Formula & Symmetry & Functional & Imaginary part of the interband dielectric function at 0.5 eV & Imaginary part of the interband dielectric function at 0.75 eV & Imaginary part of the interband dielectric function at 1 eV & Imaginary part of the interband dielectric function at 1.25 eV & Imaginary part of the interband dielectric function at 1.5 eV & Imaginary part of the interband dielectric function at 2 eV \\
\hline
CaLa2YSb4 & P2/m & r²SCAN+rVV10 & 22 & 16 & 14 & 12 & 9.0 & 7.1 \\